First-principles data

Calculations on 1T-Li2NiO2 (0001) (14.8 Å film) with LAK yield a total magnetic moment per atom of 0.4 μB/atom.

Calculations on AgSnCrSe3 (Cmcm) with HSE yield a total magnetic moment per atom of 0.5 μB/atom.